Computed values

ScNa3Cl6 in P21/c, #14; r2SCAN+rVV10; position of the hole polaron level relative to the valence band edge: 2.69 eV; hole self-trapping energy: 1.045 eV
TiCaTeO6 in P312, #149; r2SCAN; position of the hole polaron level relative to the valence band edge: 1.94 eV; hole self-trapping energy: 0.71 eV